Simulation summary

EuZnGeS4 (Fddd) by r2SCAN meta-GGA -> mean atoms-in-molecules (AIM) charge on Eu 1.60 e, mean atoms-in-molecules (AIM) charge on Zn 0.94 e, mean atoms-in-molecules (AIM) charge on Ge 1.37 e, mean atoms-in-molecules (AIM) charge on S -0.98 e
Na3Sr(O2)4 (Fmmm) by r2SCAN meta-GGA -> mean atoms-in-molecules (AIM) charge on Na 0.90 e, mean atoms-in-molecules (AIM) charge on Sr 1.63 e, mean atoms-in-molecules (AIM) charge on O -0.54 e
KAuCO$_{3}$ (Ibca) by r2SCAN meta-GGA -> mean atoms-in-molecules (AIM) charge on K 0.88 e, mean atoms-in-molecules (AIM) charge on Au 0.49 e, mean atoms-in-molecules (AIM) charge on C 2.33 e, mean atoms-in-molecules (AIM) charge on O -1.23 e
rubidium strontium tin bromide Rb$_{2}$SrSnBr$_{6}$ (P2$_{1}$/c) by r2SCAN+rVV10 -> mean atoms-in-molecules (AIM) charge on Rb 0.85 e, mean atoms-in-molecules (AIM) charge on Sr 1.58 e, mean atoms-in-molecules (AIM) charge on Sn 1.22 e, mean atoms-in-molecules (AIM) charge on Br -0.75 e
Mn$_{3}$O$_{5}$F (P2/m) by r2SCAN+U -> mean atoms-in-molecules (AIM) charge on Mn 2.00 e, mean atoms-in-molecules (AIM) charge on O -1.05 e, mean atoms-in-molecules (AIM) charge on F -0.74 e
RbGeVTe3 (P21/m) by r2SCAN+rVV10 -> mean atoms-in-molecules (AIM) charge on Rb 0.79 e, mean atoms-in-molecules (AIM) charge on Ge 0.28 e, mean atoms-in-molecules (AIM) charge on V 1.18 e, mean atoms-in-molecules (AIM) charge on Te -0.75 e
lithium silver protactinium chloride Li$_{2}$AgPaCl$_{8}$ (P$\bar{1}$) by r2SCAN+rVV10 -> mean atoms-in-molecules (AIM) charge on Li 0.90 e, mean atoms-in-molecules (AIM) charge on Ag 0.61 e, mean atoms-in-molecules (AIM) charge on Pa 2.67 e, mean atoms-in-molecules (AIM) charge on Cl -0.64 e
Zr4GaC2 (Cmcm) by r2SCAN meta-GGA -> mean atoms-in-molecules (AIM) charge on Zr 1.52 e, mean atoms-in-molecules (AIM) charge on Ga -1.72 e, mean atoms-in-molecules (AIM) charge on C -2.18 e
FrAtCl$_{2}$ (R$\bar{3}$m) by r2SCAN+rVV10 -> mean atoms-in-molecules (AIM) charge on Fr 0.87 e, mean atoms-in-molecules (AIM) charge on At 0.39 e, mean atoms-in-molecules (AIM) charge on Cl -0.63 e
Ca5Sn2P6 (Pbam) by r2SCAN meta-GGA -> mean atoms-in-molecules (AIM) charge on Ca 1.45 e, mean atoms-in-molecules (AIM) charge on Sn 0.84 e, mean atoms-in-molecules (AIM) charge on P -1.49 e
V$_{3}$SCl$_{7}$ (Cm) by r2SCAN+U+rVV10 -> mean atoms-in-molecules (AIM) charge on V 1.72 e, mean atoms-in-molecules (AIM) charge on S -0.89 e, mean atoms-in-molecules (AIM) charge on Cl -0.61 e
rubidium plutonium oxide Rb$_{2}$PuO$_{3}$ (C2/m) by r2SCAN+U -> mean atoms-in-molecules (AIM) charge on Rb 0.81 e, mean atoms-in-molecules (AIM) charge on Pu 2.37 e, mean atoms-in-molecules (AIM) charge on O -1.33 e
platinum tin germanide Pt$_{9}$Sn$_{2}$Ge (P4/mmm) by r2SCAN meta-GGA -> mean atoms-in-molecules (AIM) charge on Pt -0.37 e, mean atoms-in-molecules (AIM) charge on Sn 1.25 e, mean atoms-in-molecules (AIM) charge on Ge 0.82 e
mercury protactinium chloride Hg$_{2}$PaCl$_{5}$ (I4/mmm) by r2SCAN+rVV10 -> mean atoms-in-molecules (AIM) charge on Hg 0.26 e, mean atoms-in-molecules (AIM) charge on Pa 2.56 e, mean atoms-in-molecules (AIM) charge on Cl -0.62 e
strontium palladium germanide SrPd$_{6}$Ge$_{4}$ (P$\bar{6}$m2) by r2SCAN meta-GGA -> mean atoms-in-molecules (AIM) charge on Sr 1.38 e, mean atoms-in-molecules (AIM) charge on Pd -0.37 e, mean atoms-in-molecules (AIM) charge on Ge 0.20 e
indium tungsten oxide In$_{2}$WO$_{6}$ (P2$_{1}$2$_{1}$2$_{1}$) by r2SCAN meta-GGA -> mean atoms-in-molecules (AIM) charge on In 2.05 e, mean atoms-in-molecules (AIM) charge on W 3.17 e, mean atoms-in-molecules (AIM) charge on O -1.21 e
ScMgAu$_{2}$Al$_{2}$ intermetallic (P$\bar{3}$m1) by r2SCAN meta-GGA -> mean atoms-in-molecules (AIM) charge on Sc 1.55 e, mean atoms-in-molecules (AIM) charge on Mg 1.61 e, mean atoms-in-molecules (AIM) charge on Au -2.93 e, mean atoms-in-molecules (AIM) charge on Al 1.35 e
Zr$_{2}$MnZn intermetallic (P4/mmm) by r2SCAN meta-GGA -> mean atoms-in-molecules (AIM) charge on Zr 1.05 e, mean atoms-in-molecules (AIM) charge on Mn -0.94 e, mean atoms-in-molecules (AIM) charge on Zn -1.16 e
lanthanum platinum silver silicide La$_{2}$Pt$_{4}$AgSi$_{3}$ (P$\bar{4}$m2) by r2SCAN meta-GGA -> mean atoms-in-molecules (AIM) charge on La 1.69 e, mean atoms-in-molecules (AIM) charge on Pt -1.35 e, mean atoms-in-molecules (AIM) charge on Ag -0.07 e, mean atoms-in-molecules (AIM) charge on Si 0.70 e
zinc gold fluoride ZnAu$_{2}$F$_{8}$ (C2/m) by r2SCAN+rVV10 -> mean atoms-in-molecules (AIM) charge on Zn 1.56 e, mean atoms-in-molecules (AIM) charge on Au 1.58 e, mean atoms-in-molecules (AIM) charge on F -0.59 e
MgVRu2 (P4/mmm) by r2SCAN meta-GGA -> mean atoms-in-molecules (AIM) charge on Mg 1.57 e, mean atoms-in-molecules (AIM) charge on V 1.17 e, mean atoms-in-molecules (AIM) charge on Ru -1.37 e
ScZr2NbZn8 (R3m) by r2SCAN meta-GGA -> mean atoms-in-molecules (AIM) charge on Sc 1.40 e, mean atoms-in-molecules (AIM) charge on Zr 1.19 e, mean atoms-in-molecules (AIM) charge on Nb 0.44 e, mean atoms-in-molecules (AIM) charge on Zn -0.53 e
Fe$_{2}$Co$_{5}$ intermetallic (P$\bar{1}$) by r2SCAN meta-GGA -> mean atoms-in-molecules (AIM) charge on Fe 0.17 e, mean atoms-in-molecules (AIM) charge on Co -0.07 e
NaSrYBr6 (P-31c) by r2SCAN+rVV10 -> mean atoms-in-molecules (AIM) charge on Na 0.89 e, mean atoms-in-molecules (AIM) charge on Sr 1.59 e, mean atoms-in-molecules (AIM) charge on Y 2.10 e, mean atoms-in-molecules (AIM) charge on Br -0.76 e